DFT results

When surface-bound Ni(CH₃)Cl on aluminum-terminated Ni₂Al₃(10-11) is calculated with r²SCAN+rVV10//rev-vdW-DF2 (remark: the same calculation in rev-vdW-DF2 missed its lab check), the formation energy relative to Ni(s), CH₄(g), HCl(g) and H₂(g) is -2.18 eV. When H_i close to the Ge(110)–GeO₂ boundary (4.8 Å into the amorphous GeO2 from interface 2, bonded to 1 O at charge +1, bonded to 1 O at charge -1, Fermi level at the VBM of Ge, against H2 molecules) is calculated with hybrid DFT (HSE06) (remark: one site in one model; its depth differs with its charge; not checked against measurements), the defect formation energy in charge state +1 is -0.11 eV. When N substituting for O near the a-Al₂O₃/a-InGa₃Zn₂O₈ interface (5.2 Å into the amorphous Al2O3 from interface 1, at a site bonded to 4 Al, Fermi level at the VBM of amorphous InGa3Zn2O8, against N2 molecules and O2 molecules) is calculated with DFT (r2SCAN) (remark: one site in one model; not converged with the cell's size; not checked against measurements), the defect formation energy in charge state +1 is 4.47 eV. We ran HSE06 (relaxed in HSE06) on fluorine substituting for oxygen in amorphous In₂O₃ (O site with In nearest neighbors at 2.12, 2.15, 2.17 and 2.47 Å before doping, EC − EF = 0, energies referred to ½F₂ and ½O₂) (remark: a learned potential made the glass; not checked against measurements; one site in one model; includes a lasting rearrangement of the glass) and found that its formation energy in charge state +1 is -1.77 eV. When substitutional C on the Si site near the SiO₂/4H-SiC(11-20) interface (2.1 Å into the amorphous SiO2 from interface 2, at a site bonded to 4 O, Fermi level at the VBM of 4H-SiC, against graphite and Si) is calculated with hybrid DFT (HSE06) (remark: one site in one model; not checked against measurements), the defect formation energy in charge state +1 is 6.12 eV and the defect formation energy in charge state 0 is 7.19 eV. We ran HSE06 (relaxed in HSE06) on interstitial H in a non-crystalline In-Ga-Mg mixed oxide (In:Ga:Mg = 1:1:1 by moles of metal) (averaged over sites, EF = CBM, ½H₂ reference) (remark: a learned potential made the glass; not checked against measurements) and found that its formation energy in charge state +1 is -0.22 eV and its ΔEf for q = -1, considering only hydridic H for q = -1 is 0.77 eV. When COOH on CO/Ir(111) at a precoverage of 3.9 CO/nm² (simulation cell of 1.03 nm² in the surface plane) is calculated with optB88-vdW//rev-vdW-DF2 (remark: the same calculation in rev-vdW-DF2 missed its lab check on clean surfaces), the formation energy E_f with respect to gaseous H₂O, CH₄ and H₂ is 1.15 eV and the adsorption energy relative to that on the clean surface (positive = destabilized) is 0.17 eV. We ran optB88-vdW//rev-vdW-DF2 on cyclo[C(CH3)(SiH2)CHCHCHCH] adsorbed on Si-terminated HfSi(210) (axes b < c < a) (remark: the same calculation in rev-vdW-DF2 missed its lab check) and found that its formation energy E_f with respect to gaseous CH₄, SiH₄ and H₂ is 5.04 eV. When hydrogen interstitial (H_i) in amorphous In-Si oxide with In:Si = 14:1 (averaged over sites, EF = CBM, ½H₂ reference) is calculated with DFT (r2SCAN) (remark: a learned potential made the glass; not checked against measurements), the formation energy in charge state +1 is -1.36 eV and the ΔEf for q = -1, considering only hydridic H for q = -1 is 1.70 eV. When O_i close to the Ge(001)–HfO₂ boundary (0.5 Å into the Ge from interface 1, the upper (001) face of Ge against HfO2, bonded to 2 Ge at charge +2, bonded to 1 Ge + 1 Hf at charge -2, Fermi level at the VBM of Ge, against O2 molecules) is calculated with HISS (remark: one site in one model; includes a wider rearrangement of the stack; not converged with the cell's size; not checked against measurements), the defect formation energy in charge state +1 is -3.42 eV and the defect formation energy in charge state 0 is -3.20 eV. We ran rev-vdW-DF2 on atomic C adsorbed on Rh(100) (remark: this method missed its lab check) and found that its formation energy relative to CH₄(g) and H₂(g) is 0.63 eV. We ran optB88-vdW//rev-vdW-DF2 on C₂H₅ on PF₃/Ru(0001) at a precoverage of 2.9 PF₃/nm² (simulation cell of 1.02 nm² in the surface plane) (remark: the same calculation in rev-vdW-DF2 missed its lab check on clean surfaces) and found that its formation energy relative to CH₄(g) and H₂(g) is 0.74 eV and its adsorption energy relative to that on the clean surface (positive = destabilized) is -0.09 eV.